Sr2CuO2Br2 in I4/mmm, evaluated at temperature T = 600 K by r2SCAN+rVV10 => median phonon group velocity (heat-carrying modes, minimum-κ direction) 0.99 km s⁻¹, κ-weighted median phonon lifetime for transport along the least conductive direction 3.2 ps